Calculated properties

According to PBEsol on rescaled r²SCAN geometries, a freestanding (100) thin film (t = 0.46 nm) of zirconium mononitride (space group Fm-3m) (2 atomic layers, 300 K, current along [001]) (remark: not checked against measurements) has a G_ball/W of 7.34 G₀/nm, an area-specific ballistic conductance G_bal/A of 1.25 ×10¹⁵ S/m², a ballistic conductance per area normalized to the bulk value of 1.18 and an electrical conductivity normalized to the bulk value for the same constant relaxation time of 0.920. At the PBEsol + non-self-consistent spin-orbit coupling on rescaled r²SCAN geometries level, a free-standing 3 nm thick (100) film of Mo (space group Im-3m) (19 atomic layers, 300 K, current along [011]) (remark: not checked against measurements) shows a G_ball/W of 29.1 G₀/nm, an area-specific ballistic conductance G_bal/A of 0.760 ×10¹⁵ S/m², a ballistic conductance per area normalized to the bulk value of 0.621 and an electrical conductivity normalized to the bulk value for the same constant relaxation time of 0.383. At the RPBE on rescaled r²SCAN geometries level, a freestanding (100) thin film (t = 1.82 nm) of tantalum metal (space group Im-3m) (11 atomic layers, 300 K, current along [001]) (remark: not checked against measurements) shows a ballistic conductance per unit width for a Fermi level shift of -0.2 eV of 33.7 G₀/nm, a ballistic conductance per unit width for a Fermi level shift of -0.1 eV of 32.7 G₀/nm, a ballistic conductance per unit width for a Fermi level shift of +0.1 eV of 24.2 G₀/nm and a ballistic conductance per unit width for a Fermi level shift of +0.2 eV of 22.1 G₀/nm. At the DFT-r2SCAN level, a freestanding (111) thin film (t = 3.01 nm) of ruthenium monoaluminide (space group Pm-3m) (35 atomic layers, both faces Al-terminated, 300 K, current along [1-21]) (remark: not checked against measurements) shows a G_ball/W of 34.2 G₀/nm, an area-specific ballistic conductance G_bal/A of 0.880 ×10¹⁵ S/m², a ballistic conductance per area normalized to the bulk value of 0.643 and an electrical conductivity normalized to the bulk value for the same constant relaxation time of 0.415. According to DFT-r2SCAN, a free-standing 4.04 nm thick (110) film of W (space group Im-3m) (18 atomic layers, 300 K, current along [1-1-1]) (remark: not checked against measurements) has a ballistic conductance per unit width for a Fermi level shift of -0.2 eV of 44.0 G₀/nm, a ballistic conductance per unit width for a Fermi level shift of -0.1 eV of 44.3 G₀/nm, a ballistic conductance per unit width for a Fermi level shift of +0.1 eV of 49.2 G₀/nm and a ballistic conductance per unit width for a Fermi level shift of +0.2 eV of 54.2 G₀/nm. According to PBEsol + non-self-consistent spin-orbit coupling on rescaled r²SCAN geometries, a freestanding (001) thin film (t = 1.95 nm) of moly disilicide (space group I4/mmm) (15 atomic layers, both faces Si-terminated and cut 1.29 Å above the next Mo layer, 300 K, current along [110]) (remark: not checked against measurements) has a ballistic conductance per unit width for a Fermi level shift of -0.2 eV of 6.13 G₀/nm, a ballistic conductance per unit width for a Fermi level shift of -0.1 eV of 4.69 G₀/nm, a ballistic conductance per unit width for a Fermi level shift of +0.1 eV of 6.28 G₀/nm and a ballistic conductance per unit width for a Fermi level shift of +0.2 eV of 7.99 G₀/nm. At the PBEsol + non-self-consistent spin-orbit coupling on rescaled r²SCAN geometries level, a free-standing 0.27 nm thick (110) film of Ir (space group Fm-3m) (2 atomic layers, 300 K, current along [1-10]) (remark: not checked against measurements) shows a G_ball/W of 6.24 G₀/nm, an area-specific ballistic conductance G_bal/A of 1.78 ×10¹⁵ S/m², a ballistic conductance per area normalized to the bulk value of 0.919 and an electrical conductivity normalized to the bulk value for the same constant relaxation time of 0.719. At the DFT-r2SCAN level, a freestanding (0001) thin film (t = 1.11 nm) of molybdenum monophosphide (space group P-6m2) (7 atomic layers, both faces Mo-terminated, 300 K, current along [1-100]) (remark: not checked against measurements) shows a G_ball/W of 8.30 G₀/nm, an area-specific ballistic conductance G_bal/A of 0.578 ×10¹⁵ S/m², a ballistic conductance per area normalized to the bulk value of 0.974 and an electrical conductivity normalized to the bulk value for the same constant relaxation time of 0.475. According to DFT-r2SCAN, a free-standing 1.89 nm thick (111) film of Al3Sc (space group Pm-3m) (8 atomic layers, with 3.5 N atoms/nm² adsorbed in an ordered layer on the top face, 300 K, current along [10-1]) (remark: not checked against measurements) has a G_ball/W of 8.37 G₀/nm, an area-specific ballistic conductance G_bal/A of 0.344 ×10¹⁵ S/m², a ballistic conductance per area normalized to the bulk value of 0.601, an electrical conductivity normalized to the bulk value for the same constant relaxation time of 0.324 and a ballistic conductance normalized to the clean-film value in the same crystallographic direction of 0.892. At the PBEsol on rescaled r²SCAN geometries level, a freestanding (001) thin film (t = 0.84 nm) of nickel monosilicide (space group Pnma) (12 atomic layers, both faces Si-terminated and cut 0.59 Å above the next Ni layer, with 5.9 O atoms/nm² adsorbed in an ordered layer on the top face, 300 K, current along [100]) (remark: not checked against measurements) shows a ballistic conductance per unit width for a Fermi level shift of -0.2 eV of 4.06 G₀/nm, a ballistic conductance per unit width for a Fermi level shift of -0.1 eV of 4.39 G₀/nm, a ballistic conductance per unit width for a Fermi level shift of +0.1 eV of 5.05 G₀/nm and a ballistic conductance per unit width for a Fermi level shift of +0.2 eV of 5.52 G₀/nm. At the DFT-r2SCAN level, a freestanding (0001) thin film (t = 1.71 nm) of ruthenium metal (space group P6_3/mmc) (8 atomic layers, with 7.9 F atoms/nm² adsorbed in an ordered layer on the top face, 300 K, current along [11-20]) (remark: not checked against measurements) shows a ballistic conductance per unit width for a Fermi level shift of -0.2 eV of 28.3 G₀/nm, a ballistic conductance per unit width for a Fermi level shift of -0.1 eV of 28.5 G₀/nm, a ballistic conductance per unit width for a Fermi level shift of +0.1 eV of 28.7 G₀/nm and a ballistic conductance per unit width for a Fermi level shift of +0.2 eV of 30.8 G₀/nm. According to RPBE on rescaled r²SCAN geometries, a freestanding (111) thin film (t = 1.9 nm) of elemental silver (space group Fm-3m) (8 atomic layers, 300 K, current along [1-21]) (remark: not checked against measurements) has a G_ball/W of 20.4 G₀/nm, an area-specific ballistic conductance G_bal/A of 0.815 ×10¹⁵ S/m², a ballistic conductance per area normalized to the bulk value of 0.982 and an electrical conductivity normalized to the bulk value for the same constant relaxation time of 0.961. At the PBEsol on rescaled r²SCAN geometries level, a free-standing 2.96 nm thick (110) film of IrAl (space group Pm-3m) (14 atomic layers, 300 K, current along [001]) (remark: not checked against measurements) shows a G_ball/W of 16.4 G₀/nm, an area-specific ballistic conductance G_bal/A of 0.428 ×10¹⁵ S/m², a ballistic conductance per area normalized to the bulk value of 1.25 and an electrical conductivity normalized to the bulk value for the same constant relaxation time of 1.01. According to PBEsol on rescaled r²SCAN geometries, a free-standing 0.84 nm thick (111) film of PtAl (space group P213) (12 atomic layers, unlike faces with the top one Pt-terminated and cut 0.87 Å above the next Al layer, 300 K, current along [10-1]) (remark: not checked against measurements) has a G_ball/W of 3.37 G₀/nm, an area-specific ballistic conductance G_bal/A of 0.310 ×10¹⁵ S/m², a ballistic conductance per area normalized to the bulk value of 1.53 and an electrical conductivity normalized to the bulk value for the same constant relaxation time of 0.788. At the RPBE on rescaled r²SCAN geometries level, a freestanding (100) thin film (t = 3.93 nm) of copper (space group Fm-3m) (22 atomic layers, 300 K, current along [011]) (remark: not checked against measurements) shows a G_ball/W of 57.8 G₀/nm, an area-specific ballistic conductance G_bal/A of 1.11 ×10¹⁵ S/m², a ballistic conductance per area normalized to the bulk value of 0.991 and an electrical conductivity normalized to the bulk value for the same constant relaxation time of 0.952. At the RPBE on rescaled r²SCAN geometries level, a freestanding (110) thin film (t = 1.82 nm) of nickel monoaluminide (space group Pm-3m) (9 atomic layers, with 8.6 H atoms/nm² adsorbed in an ordered layer on the top face, 300 K, current along [001]) (remark: not checked against measurements) shows a ballistic conductance per unit width for a Fermi level shift of -0.2 eV of 19.9 G₀/nm, a ballistic conductance per unit width for a Fermi level shift of -0.1 eV of 19.4 G₀/nm, a ballistic conductance per unit width for a Fermi level shift of +0.1 eV of 18.6 G₀/nm and a ballistic conductance per unit width for a Fermi level shift of +0.2 eV of 17.8 G₀/nm. At the PBEsol on rescaled r²SCAN geometries level, a free-standing 1.15 nm thick (111) film of Al (space group Fm-3m) (5 atomic layers, with 7.3 F atoms/nm² adsorbed in an ordered layer on the top face, 300 K, current along [10-1]) (remark: not checked against measurements) shows a ballistic conductance per unit width for a Fermi level shift of -0.2 eV of 14.2 G₀/nm, a ballistic conductance per unit width for a Fermi level shift of -0.1 eV of 15.0 G₀/nm, a ballistic conductance per unit width for a Fermi level shift of +0.1 eV of 16.5 G₀/nm and a ballistic conductance per unit width for a Fermi level shift of +0.2 eV of 17.0 G₀/nm. At the PBEsol + non-self-consistent spin-orbit coupling level, a free-standing 4.07 nm thick (111) film of Pt (space group Fm-3m) (18 atomic layers, 300 K, current along [1-21]) (remark: not checked against measurements) shows a ballistic conductance per unit width for a Fermi level shift of -0.2 eV of 85.1 G₀/nm, a ballistic conductance per unit width for a Fermi level shift of -0.1 eV of 87.0 G₀/nm, a ballistic conductance per unit width for a Fermi level shift of +0.1 eV of 68.3 G₀/nm and a ballistic conductance per unit width for a Fermi level shift of +0.2 eV of 60.9 G₀/nm. According to PBEsol on rescaled r²SCAN geometries, a freestanding (111) thin film (t = 3.08 nm) of metallic rhodium (space group Fm-3m) (14 atomic layers, 300 K, current along [10-1]) (remark: not checked against measurements; functionals differ widely on its moments) has a ballistic conductance per unit width for a Fermi level shift of -0.2 eV of 76.8 G₀/nm, a ballistic conductance per unit width for a Fermi level shift of -0.1 eV of 74.6 G₀/nm, a ballistic conductance per unit width for a Fermi level shift of +0.1 eV of 74.0 G₀/nm and a ballistic conductance per unit width for a Fermi level shift of +0.2 eV of 74.7 G₀/nm. According to DFT-r2SCAN, a freestanding (100) thin film (t = 0.45 nm) of nickel disilicide (space group Fm-3m) (3 atomic layers, both faces Si-terminated, 300 K, current along [001]) (remark: not checked against measurements) has a ballistic conductance per unit width for a Fermi level shift of -0.2 eV of 8.41 G₀/nm, a ballistic conductance per unit width for a Fermi level shift of -0.1 eV of 8.72 G₀/nm, a ballistic conductance per unit width for a Fermi level shift of +0.1 eV of 8.43 G₀/nm and a ballistic conductance per unit width for a Fermi level shift of +0.2 eV of 8.31 G₀/nm. At the DFT-r2SCAN level, a freestanding (110) thin film (t = 1.84 nm) of copper dialuminide (space group I4/mcm) (17 atomic layers, both faces Al-terminated and cut 1.35 Å above the next Al layer, with 4.9 N atoms/nm² adsorbed in an ordered layer on the top face, 300 K, current along [001]) (remark: not checked against measurements) shows a ballistic conductance per unit width for a Fermi level shift of -0.2 eV of 14.8 G₀/nm, a ballistic conductance per unit width for a Fermi level shift of -0.1 eV of 14.4 G₀/nm, a ballistic conductance per unit width for a Fermi level shift of +0.1 eV of 14.5 G₀/nm and a ballistic conductance per unit width for a Fermi level shift of +0.2 eV of 14.2 G₀/nm. According to RPBE on rescaled r²SCAN geometries, a free-standing 1.08 nm thick (010) film of PtSi (space group Pnma) (6 atomic layers, 300 K, current along [001]) (remark: not checked against measurements) has a ballistic conductance per unit width for a Fermi level shift of -0.2 eV of 3.42 G₀/nm, a ballistic conductance per unit width for a Fermi level shift of -0.1 eV of 4.45 G₀/nm, a ballistic conductance per unit width for a Fermi level shift of +0.1 eV of 4.87 G₀/nm and a ballistic conductance per unit width for a Fermi level shift of +0.2 eV of 4.92 G₀/nm. According to PBEsol on rescaled r²SCAN geometries, a free-standing 4 nm thick (110) film of RhAl (space group Pm-3m) (19 atomic layers, 300 K, current along [001]) (remark: not checked against measurements) has a G_ball/W of 25.0 G₀/nm, an area-specific ballistic conductance G_bal/A of 0.486 ×10¹⁵ S/m², a ballistic conductance per area normalized to the bulk value of 1.01 and an electrical conductivity normalized to the bulk value for the same constant relaxation time of 0.871. At the RPBE on rescaled PBEsol geometries level, a freestanding (0001) thin film (t = 1.39 nm) of cobalt metal (space group P6_3/mmc) (7 atomic layers, 300 K, current along [11-20]) (remark: not checked against measurements) shows a G_ball/W of 20.7 G₀/nm, an area-specific ballistic conductance G_bal/A of 1.13 ×10¹⁵ S/m², a ballistic conductance per area normalized to the bulk value of 1.06, an electrical conductivity normalized to the bulk value for the same constant relaxation time of 1.09 and a majority-spin ballistic conductance fraction G_maj/(G_maj + G_min) of 45 %.